Computed values

1. wurtzite GaN in P63mc, interstitial Co, charge +1, spin 1, about C3v symmetry, nucleus: N with 4 Ga at 1.96 to 2.00 Å, 2.41 Å from the atom with the most spin, mean of 3 alike: HSE06 hybrid DFT isotropic ¹⁴N hyperfine coupling a 9.09 MHz, axial ¹⁴N hyperfine coupling b (A∥ = a + 2b) 1.15 MHz, quadrupole coupling eQVzz/h of ¹⁴N -0.44 MHz, field-gradient asymmetry η 0.05, net spin on the atom (in its Voronoi cell) 0.033 electrons, net s spin on the atom (in its PAW sphere) 0.006 electrons
2. β-Si3N4 in P63/m, No. 176, C-vacancy pair (C_Si–V_N), charge -2, spin 1/2, on the N site with 3 Si at a mean 1.74 Å, about C1 symmetry, nucleus: N with 1 C at 1.47 Å and 2 Si at 1.74 to 1.76 Å, 1.47 Å from the atom with the most spin: DD-PBE0 on HSE06 geometries isotropic ¹⁴N hyperfine coupling a -3.39 MHz, axial ¹⁴N hyperfine coupling b (A∥ = a + 2b) 2.89 MHz, quadrupole coupling eQVzz/h of ¹⁴N -3.18 MHz, net spin on the atom (in its Voronoi cell) 0.058 electrons
3. Si2N2O in Cmc21, No. 36, B-vacancy pair (B_Si–V_O), charge 0, spin 1/2, about C1 symmetry, nucleus: N with 3 Si at 1.71 to 1.74 Å, 1.74 Å from the atom with the most spin: r2SCAN on HSE06 geometries (remark: in a test radical the isotropic part was over 25% off the all-electron value) isotropic ¹⁴N hyperfine coupling a 32.7 MHz, axial ¹⁴N hyperfine coupling b (A∥ = a + 2b) 3.40 MHz
4. wurtzite AlN, Al interstitial (Al_i), charge 0, spin 1/2, about Cs symmetry, nucleus: N with 4 Al at 1.87 to 1.89 Å, 1.89 Å from the atom with the most spin: HSE06 hybrid DFT isotropic ¹⁴N hyperfine coupling a 25.2 MHz, axial ¹⁴N hyperfine coupling b (A∥ = a + 2b) 1.92 MHz, quadrupole coupling eQVzz/h of ¹⁴N 0.46 MHz, field-gradient asymmetry η 0.77, net spin on the atom (in its Voronoi cell) 0.050 electrons, net s spin on the atom (in its PAW sphere) 0.008 electrons
5. beta-Ga2O3, N-vacancy pair (N_O–V_O), charge 0, spin 1/2, on the O site with 3 Ga at a mean 1.91 Å and the O site with 4 Ga at a mean 2.01 Å, about Cs symmetry, nucleus: N with 4 Ga at 1.91 to 1.98 Å, part of the defect, 4.16 Å from the atom with the most spin: r2SCAN on HSE06 geometries (remark: this charge is never the stable one; in a test radical the isotropic part was over 25% off the all-electron value) isotropic ¹⁴N hyperfine coupling a 13.3 MHz, axial ¹⁴N hyperfine coupling b (A∥ = a + 2b) 1.51 MHz
6. cubic BN, H interstitial (H_i), charge 0, spin 1/2, about C3v symmetry, nucleus: N with 4 B at 1.51 to 1.57 Å, 1.51 Å from the atom with the most spin, mean of 3 alike: PBEsol on HSE06 geometries isotropic ¹⁴N hyperfine coupling a -3.52 MHz, axial ¹⁴N hyperfine coupling b (A∥ = a + 2b) 1.32 MHz, quadrupole coupling eQVzz/h of ¹⁴N 0.72 MHz, net spin on the atom (in its Voronoi cell) 0.018 electrons
7. alpha-quartz SiO2 in P3221, Al on Si's site next to N on O's site, charge +1, spin 1/2, about C1 symmetry, nucleus: N with 1 O at 1.34 Å, 1 Si at 1.82 Å and 1 Al at 1.92 Å, part of the defect and with the most spin: PBEsol on HSE06 geometries isotropic ¹⁴N hyperfine coupling a 21.8 MHz, axial ¹⁴N hyperfine coupling b (A∥ = a + 2b) 31.7 MHz, net spin on the atom (in its Voronoi cell) 0.607 electrons
8. alpha-Al2O3 in R-3c, No. 167, N-N pair (N_O–N_O), charge +1, spin 1/2, about C1 symmetry, nucleus: N with 1 N at 1.42 Å and 3 Al at 1.93 to 2.05 Å, part of the defect and with the most spin: r2SCAN on HSE06 geometries (remark: in a test radical the isotropic part was over 25% off the all-electron value) isotropic ¹⁴N hyperfine coupling a 35.7 MHz, axial ¹⁴N hyperfine coupling b (A∥ = a + 2b) 29.3 MHz
9. 4H-SiC in P63mc, F on C's site next to N on C's site, 4H polytype, charge +1, spin 1/2, on the hexagonal site of C and the quasi-cubic site of C, about C1 symmetry, nucleus: N with 4 Si at 1.83 to 1.94 Å, part of the defect, 3.95 Å from the atom with the most spin: PBEsol on HSE06 geometries (remark: this charge is never the stable one) isotropic ¹⁴N hyperfine coupling a -0.02 MHz, axial ¹⁴N hyperfine coupling b (A∥ = a + 2b) 0.11 MHz, quadrupole coupling eQVzz/h of ¹⁴N -1.04 MHz, net spin on the atom (in its Voronoi cell) 0.003 electrons